DFT results

Calculations on SnMg₃As₂Se₂ (No. 115) (temperature: 300) with Boltzmann equation in PET-MAD, on a structure that the potential relaxed and DFT didn't yield an off-diagonal fraction κ_OD/κ_L at 300 K (phonon Boltzmann transport, MLFF) of 0.37 %, a Γ_4ph/Γ_total of heat-carrying modes (300 K, BTE, ML potential) of 11.4 %, a phonon mean free path at 50% cumulative lattice thermal conductivity at 300 K (BTE, machine-learning potential) of 91.8 nm, a MLIP lattice thermal conductivity in the a direction at 300 K from the phonon BTE of 17.32 W m-1 K-1, a lattice thermal conductivity κ_b at 300 K from BTE calculations with an ML potential of 17.32 W m-1 K-1 and a lattice thermal conductivity along the c axis at 300 K (BTE, MLIP) of 9.86 W m-1 K-1.

Calculations on YLu₃C₃ (No. 161) (temperature: 600, bands: hse06, carriers: holes, doping: 19) with perturbation theory (r2SCAN) yield an AMSET input high-frequency relative permittivity of 13.9.